Calculated properties

| crystal | space group | case | method | remark | energy of substitution [eV] |
|---|---|---|---|---|---|
| Hf2TlC | P63/mmc, no. 194 | N at the C position (NC), substitution level 1/8 | PBEsol | - | -1.7 |
| Ta2NbVO10 | Amm2, no. 38 | Ti at the Ta position (Ti(Ta)) (site 1 of 2), substitution level 1/4 | PBEsol | - | 1.8 |
| MgZn5S4Se2 | Cm, no. 8 | In at the Zn position (InZn) (site 4 of 5), substitution level 1/10 | MACE-MPA-0 (machine-learned potential) | - | 0.7 |
| cadmium silicon phosphide chalcopyrite | - | Na at the Cd position (NaCd), substitution level 1/8 | PBEsol | - | 1.1 |
| La6Sb5Se | C2/m, no. 12 | Y at the La position (YLa) (site 1 of 2), substitution level 1/18 | HSE06 | - | 0.4 |
| Ca2CoNiN2 | P42/mnm, no. 136 | P at the N position (PN), substitution level 1/8 | BEEF-vdW | doubtful: it includes the strain energy of another functional's geometry | 1.4 |
| Cd2Hg5Te7 | I-4m2 | Tl substituting for Hg (site 1 of 3), 1 in 10 | GAM | doubtful: it includes the strain energy of another functional's geometry | 0.0 |
| BaCuBiSe3 | P-1, no. 2 | Co at the Cu position (CoCu), substitution level 1/6 | PET-OMat-S (machine-learned potential) | - | 0.8 |
| Au2In | I4/mmm, no. 139 | Ni at the Au position (NiAu), substitution level 1/18 | r²SCAN+rVV10 | - | 0.6 |
| mitrofanovite Pt3Te4 | R-3m, no. 166 | Zr at the Pt position (ZrPt) (next to 3 Pt and 3 Te), substitution level 1/12 | r²SCAN+SOC | doubtful: it includes the strain energy of another functional's geometry | -1.1 |
| silver selenite | P21/c, no. 14 | Sb at the Se position (SbSe), substitution level 1/8 | HSE06 | doubtful: two programs disagree under PBEsol | 0.5 |
| Ti2In | Cmcm, no. 63 | Mg at the In position (MgIn), substitution level 1/12 | PBEsol | - | 1.1 |
| L12 Pd3Sn | Pm-3m, no. 221 | Ta at the Pd position (TaPd), substitution level 1/24 | HSE06 | doubtful: it includes the strain energy of another functional's geometry | 1.4 |
| WIrO6 | Fm-3m, no. 225 | Nb at the W position (NbW), substitution level 1/4 | BEEF-vdW | doubtful: it includes the strain energy of another functional's geometry | -0.8 |
| Sc5Ge2Te2 | Cmce, no. 64 | Sn at the Ge position (SnGe), substitution level 1/8 | PBEsol | - | 0.6 |
| Sc2PdZn5 | P21/m | Hf substituting for Sc (10-fold site), 1 in 8 | SCAN+rVV10 | doubtful: it includes the strain energy of another functional's geometry | 0.5 |
| Sn5BiSe6 | C2/m, no. 12 | Al at the Sn position (AlSn) (site 3 of 3), substitution level 1/20 | optB88-vdW | doubtful: it includes the strain energy of another functional's geometry | 0.1 |
| CdHg2S3 | Cc, no. 9 | P at the S position (PS) (site 3 of 3), substitution level 1/18 | r²SCAN+D3(BJ) | - | 1.8 |
| AuCuSn2 | P-1, no. 2 | Pt at the Au position (PtAu) (site 1 of 2), substitution level 1/6 | r2SCAN | - | -1.0 |
| OsOCl2 | Immm, no. 71 | F at the O position (FO), substitution level 1/9 | mBEEF | doubtful: it includes the strain energy of another functional's geometry | 0.0 |
| HfRuGa5 | P4/mmm, no. 123 | W at the Hf position (WHf), substitution level 1/4 | r2SCAN | - | 2.9 |
| Ge2Sb4SeTe7 | Pm, no. 6 | I at the Te position (ITe) (site 2 of 7), substitution level 1/14 | HSE06 | doubtful: it includes the strain energy of another functional's geometry | 0.5 |
| Ce2Fe12P7 | P-6, no. 174 | Se at the P position (SeP) (site 1 of 3), substitution level 1/14 | LDA | doubtful: it includes the strain energy of another functional's geometry | 2.0 |
| TaMoS3Te | P2/m, no. 10 | W at the Mo position (WMo), substitution level 1/4 | vdW-DF-cx | doubtful: it includes the strain energy of another functional's geometry | 0.3 |
| h-yttrium indium oxide | - | Ti at the In position (TiIn), substitution level 1/6 | r²SCAN+rVV10 | - | -3.2 |
| MgAg2SnTe4 | I-4 | Ga substituting for Sn, 1 in 5 | HSE06 | - | 0.2 |
| cadmium orthostannate | Pbam, no. 55 | Ni at the Sn position (NiSn), substitution level 1/4 | r2SCAN | - | 3.5 |
| Cu2CoSiO5 | C2/m, no. 12 | In at the Co position (InCo), substitution level 1/4 | r²SCAN+rVV10 | doubtful: it includes the strain energy of another functional's geometry | -0.9 |
| Rb2PdHg2Cl8 | C2/m, no. 12 | F at the Cl position (FCl) (1-fold site), substitution level 1/16 | SevenNet-l3i5+D3(BJ) (machine-learned potential) | - | -1.0 |
| Mg2FeCo3 | R-3m, no. 166 | Ni at the Co position (NiCo), substitution level 1/12 | HSE06 | doubtful: the cell isn't fully relaxed | 0.0 |
| Y8SiAs4S3 | R-3m, no. 166 | Ge at the As position (GeAs) (site 1 of 2), substitution level 1/8 | r2SCAN | - | 1.5 |
| SrY2Ag2Al7 | R-3m, no. 166 | Cd at the Al position (CdAl) (7-fold site), substitution level 1/28 | r2SCAN | - | 0.5 |